First-principles data

Compound & Case & Functional & Remark & Stable charge with the Fermi level at the VBM of Si0.75Ge0.25 [e] & Stable charge with the Fermi level at the CBM of Si0.75Ge0.25 [e] \\
\hline
O interstitial at the SiO2/Si0.75Ge0.25(001) interface (Si0.75Ge0.25 strained to Si) & distance to interface 1 = 2.4 Å, in a-SiO2, CN(Si) = 2 at q = 0, CN(Si) = 2 at q = -2 & r2SCAN & one site in one model; shallow levels aren't counted; the defect moves or rebonds away from this site; its depth differs with its charge & -1 & -2 \\